DFT results

Crystal, Symmetry, Functional, Shear modulus G [GPa], Young's modulus [GPa], Poisson ratio, Mass density [g cm⁻³], Inverse volume compressibility [GPa], Ranganathan–Ostoja-Starzewski anisotropy index
Cu2CdSiSe2S2, Fmm2, DFT-r2SCAN, 28.1, 74.9, 0.33, 4.92, 73.3, 0.84